[rev-vdW-DF2] MoMnFeAl (space group F4̄3m), (1 1 0) facet, 6.1 Å slab: density of states within about 0.2 eV of the Fermi energy = 0.975 states/eV per atom, electron spin polarization in an energy window around E_F = -12.84 %, maximum local spin moment = 2.530 μ_B
[HSE06] BaNiCu2 (space group R-3m), (11-20) surface, 6.2 Å film: density of states within about 0.2 eV of the Fermi energy = 0.462 states/eV per atom
[HSE06] TiI2O7 (space group Cmc21), neutral O vacancy (site 4 of 4), 40-atom cell: computed largest eigenvalue gap in the neighborhood of the Fermi level = 3.228 eV, computed HOMO-LUMO gap = 3.228 eV
[HSE06] YInSe₂ (space group R3m), (112̄0) facet, 4.0 Å slab: electron affinity = 2.93 eV
[LDA] Ti2VC (space group P63/mmc), neutral C vacancy, 32-atom cell (remark: doubtful: the cells may differ in a second way, such as a distortion that only some of them made, so their differences needn't come from the stated change): density of states within about 0.4 eV of the Fermi energy = 1.078 states/eV per atom
[GGA-PBEsol] Pb₃Sn₂SeTe₄ (space group Imm2): mean atomic volume = 31.5 Å^3/atom
[r²SCAN] RbCaH3 (space group Pm-3m), Y substituting for Ca, 7.14% Y: length of lattice vector a = 4.510 angstrom, avg. dopant–NN distance (6 neighbors) = 2.185 angstrom, atomic volume change ΔΩ/Ω_0 = -0.315 %
[r²SCAN] Co₃Al (space group Fm3̄m): length of lattice vector a = 5.655 angstrom
[r²SCAN] Pd₅Ag₄Zn (space group P4/mmm), (1 1 0) facet, 8.0 Å slab: surface formation energy = 1.36 J/m²
[HSE06+D3(BJ)] PdV2Te6 (space group C2/m), sheet, 2 layers: computed bandgap energy = 0.00 eV
[r²SCAN] Pt₂ZnGa₂ (space group P3̄m1): formation enthalpy = -0.63 eV per atom
[HSE03] Cd₂ZnS₂Te (space group P3m1), indium-for-cadmium substitution (site 4 of 4), In doping level: 6.25%: computed HOMO-LUMO gap = 0.000 eV